Y3Pd3CdIn2 (#38) | PBEsol | ΔH_f: -0.82 eV/atom
WCuAl (#74) | PBEsol | ΔH_f: -0.10 eV/atom
Ag4Fe2Sn2Se7S (#6), at 4 GPa | r²SCAN | a-axis length: 6.762 angstrom | b-axis lattice constant: 7.967 angstrom | lattice constant c: 7.164 angstrom | density: 5.875 g/cm3 | nearest-neighbor distance averaged over all atoms: 2.412 angstrom | shortest S–X distance (X in the first shell): 2.273 angstrom
Mg4Zn2S3Te3 (#156) | HSE06 | ΔH_f: -1.09 eV/atom